crystal  space group  expt.  method  result
Cs₂GeF₆  Fm3̄m  -  r2SCAN  magnetic moment per atom 0.0 Bohr magnetons per atom
BiTaO₄  P1̄  -  r2SCAN  high-frequency dielectric constant 5.57; lowest zone-centre optical mode frequency 47 1/cm; top of the phonon spectrum at Γ with the LO–TO correction applied 913 1/cm
SrInN  P4/nmm  -  r2SCAN+rVV10  width of the spectral range with hyperbolic behavior 0.67 eV; CIELAB chroma C*_ab 9; lightness L* 63; CIELAB red–green component 9; yellowness (b*) -3; plasma energy (minimum over polarisation directions) 1.56 eV
Ca₂Sn₃O₈  C2/m  -  r2SCAN  magnetic moment per atom 0.0 Bohr magnetons per atom
Hg₃Se₂Br₂  I2₁3  Hg3Se2Br2 (phase not stated): density = 7.6 g/cm³  r2SCAN+rVV10  density ρ 7.50 g/cc; energy above the convex hull of competing phases -49 meV atom⁻¹; atomisation energy per atom 1.96 eV/atom
Ga3SbP2  Imm2  -  r2SCAN  clamped-ion permittivity ε_∞ computed with the r2SCAN functional 11.30
CsNaH₂S₂  I4/m  -  r2SCAN  density ρ 2.62 g/cc; energy above the convex hull of competing phases 13 meV atom⁻¹; atomisation energy per atom 2.92 eV/atom
InI₂Cl  Cmcm  -  r2SCAN+rVV10  formation energy -0.8 eV/atom